At the r2SCAN level, tetragonal InSc2Sn2 (P4/mbm) shows a formation energy per atom of -0.4 eV atom⁻¹.
According to r2SCAN+rVV10, C19H16O2 (P-1) has a formation energy per atom of -0.1 eV atom⁻¹.
At the r2SCAN+U+rVV10 level, Ag3VCl7 (Cm) shows a formation energy per atom of -0.8 eV atom⁻¹.
At the r2SCAN+rVV10 level, CH3NH3AsO2·H2O (P21) shows a formation energy per atom of -0.7 eV atom⁻¹.
At the r2SCAN level, RbNdW2O8 (C2/c) shows a formation energy per atom of -2.8 eV atom⁻¹.
At the r2SCAN level, cubic CoNiScZn (F-43m) shows a formation energy per atom of -0.3 eV atom⁻¹.
At the r2SCAN+U level, monoclinic Cl8CsPu2Tl (P2/m) shows a formation energy per atom of -2.2 eV atom⁻¹.
At the r2SCAN+rVV10 level, orthorhombic Cl4Cu2KLi (I222) shows a formation energy per atom of -1.4 eV atom⁻¹.
At the r2SCAN level, orthorhombic Ag3SiY2 (Fmmm) shows a formation energy per atom of -0.4 eV atom⁻¹.
At the r2SCAN level, monoclinic Ac2CsIO8 (P2/m) shows a formation energy per atom of -2.0 eV atom⁻¹.
According to r2SCAN, tetragonal Ba8Si (I4/mmm) has a formation energy per atom of 0.0 eV atom⁻¹.
At the r2SCAN level, cubic AlHfNiPt (F-43m) shows a formation energy per atom of -0.9 eV atom⁻¹.
According to r2SCAN+rVV10, NaSr2Cd2Sb3 (Pnma) has a formation energy per atom of -0.8 eV atom⁻¹.
According to r2SCAN+rVV10, monoclinic Ag2Te6TiV2 (C2/m) has a formation energy per atom of -0.4 eV atom⁻¹.
At the r2SCAN+rVV10 level, orthorhombic Ac3Cl3N2 (Cmcm) shows a formation energy per atom of -2.2 eV atom⁻¹.
According to r2SCAN, rhombohedral BN2Pm (R-3c) has a formation energy per atom of -1.6 eV atom⁻¹.
According to r2SCAN, monoclinic O8ReY3 (P21/c) has a formation energy per atom of -3.1 eV atom⁻¹.
At the r2SCAN+rVV10 level, orthorhombic ClH2STl (Pmma) shows a formation energy per atom of -0.5 eV atom⁻¹.
At the r2SCAN level, tetragonal BaCuIn3 (I4mm) shows a formation energy per atom of -0.4 eV atom⁻¹.
At the r2SCAN level, trigonal IrNpO6Sr (P-31c) shows a formation energy per atom of -2.4 eV atom⁻¹.
According to r2SCAN, monoclinic K3NpO6Rb2 (C2/m) has a formation energy per atom of -2.2 eV atom⁻¹.
According to r2SCAN, Cs2RbK2ReO6 (C2/m) has a formation energy per atom of -1.8 eV atom⁻¹.
According to r2SCAN, Ca2AuZn4Ge3 (P-4m2) has a formation energy per atom of -0.4 eV atom⁻¹.
At the r2SCAN level, monoclinic AgBaSr (C2/m) shows a formation energy per atom of -0.2 eV atom⁻¹.
At the r2SCAN+U level, rhombohedral Br6CsIn2Np (R3) shows a formation energy per atom of -1.5 eV atom⁻¹.
According to r2SCAN, hexagonal As7Co12Nb2 (P-6) has a formation energy per atom of -0.2 eV atom⁻¹.
According to r2SCAN, rhombohedral Mg3Rh4Sb (R-3m) has a formation energy per atom of -0.6 eV atom⁻¹.
According to r2SCAN+rVV10, TlTaOCl4 (C2) has a formation energy per atom of -1.9 eV atom⁻¹.
At the r2SCAN level, tetragonal Al4Fe15Ga (P4/mmm) shows a formation energy per atom of -0.2 eV atom⁻¹.
According to r2SCAN, tetragonal Hf2Pd3Pt (P4mm) has a formation energy per atom of -0.9 eV atom⁻¹.
At the r2SCAN level, tetragonal GeIr4Zn2Zr (P4/mmm) shows a formation energy per atom of -0.5 eV atom⁻¹.
At the r2SCAN level, Na10CaSn12 (I-43m) shows a formation energy per atom of -0.3 eV atom⁻¹.